tetragonal Ga3Co4V in I4/mmm, #139 by r2SCAN → elastic modulus c11 335 GPa, elastic modulus c12 79.7 GPa, elastic modulus c13 151 GPa, elastic modulus c33 250 GPa, elastic modulus c44 119 GPa, elastic modulus c66 65.2 GPa
monoclinic Gd2Te4O11 in C2/c, #15 by r2SCAN → elastic modulus c11 156 GPa, elastic modulus c12 34.1 GPa, elastic modulus c13 40.2 GPa, elastic modulus c22 115 GPa, elastic modulus c23 42.7 GPa, elastic modulus c33 76.1 GPa
orthorhombic AlPd4Mn in Cmmm, #65 by r2SCAN → elastic modulus c44 85.8 GPa, elastic modulus c55 53.5 GPa, elastic modulus c66 83.2 GPa
orthorhombic BiIn2Pt3 in Cmcm, #63 by r2SCAN → elastic modulus c11 153 GPa, elastic modulus c12 120 GPa, elastic modulus c13 86.3 GPa, elastic modulus c22 159 GPa, elastic modulus c23 88.7 GPa, elastic modulus c33 258 GPa
orthorhombic AuYS2 in Pnma, #62 by r2SCAN → elastic modulus c11 67.6 GPa, elastic modulus c12 33.2 GPa, elastic modulus c13 59.8 GPa, elastic modulus c22 76.3 GPa, elastic modulus c23 35.9 GPa, elastic modulus c33 97.7 GPa
Ba4AuAsO in Cmcm by r2SCAN+rVV10 → elastic modulus c11 65.2 GPa, elastic modulus c12 26.4 GPa, elastic modulus c13 26.5 GPa, elastic modulus c22 64.9 GPa, elastic modulus c23 30.2 GPa, elastic modulus c33 61.7 GPa
orthorhombic NiZr2Sc in Cmcm, #63 by r2SCAN → elastic modulus c44 34.4 GPa, elastic modulus c55 40.3 GPa, elastic modulus c66 43.9 GPa
Cs2NpBr6 in Fm-3m by r2SCAN+rVV10 → elastic modulus c11 21.9 GPa, elastic modulus c12 11.5 GPa, elastic modulus c44 9.7 GPa